First-principles data

- t-Hf0.5Zr0.5O2 (001) slab in vacuum (P42/nmc, 8 cation layers), planes indexed in a 3.6 × 3.6 × 5.2 Å lattice, alternating hafnium and zirconium planes, 2 F replacing oxygen at each of 2 site(s) per 26 Å² per face: r2SCAN+rVV10 (remark: not checked against measurements; the film left that phase as it relaxed, and what it became depends on the search) surface excess stress per side of the slab, parallel to the 5.06 Å cell axis (negative if compressive) 0.98 N/m, excess in-plane normal force per unit width per face perpendicular to the 5.06 Å cell edge (positive in tension) -5.52 N/m, absolute off-diagonal in-plane component of the excess stress tensor per face, with one axis along the 5.06 Å cell edge 0.02 N/m